DFT results

GGA-PBEsol predicts that Al₃CaCu₂ in No. 191 (remark: without LO-TO splitting) has a highest zone-center phonon of 427 cm⁻¹.

HSE predicts that AuHf₂Mo in No. 225 (remark: without LO-TO splitting) has a highest zone-center phonon of 178 cm⁻¹.

PET-OMat-S (machine-learned potential) gives Co₂MoTi₃ in No. 42 (remark: without LO-TO splitting) a highest zone-center phonon of 302 cm⁻¹.

SevenNet-0 (machine-learned potential) gives BCl₂CsO₃Zn₂ in No. 155 (-0.5% biaxial strain in the (0001) plane) (remark: without LO-TO splitting) a highest zone-center phonon of 1216 cm⁻¹.